Computed values

## Si2N2O in No. 36, pair made of B on the Si site and an O-on-N antisite, charge 0, C1 symmetry, local vibrational mode: the 2nd highest of 2, in a phonon gap
HSE06 at r2SCAN's lattice results
remark: its lab check passed, but had no case like this; may lie within the host's longitudinal optical band
harm. freq.: 814 cm⁻¹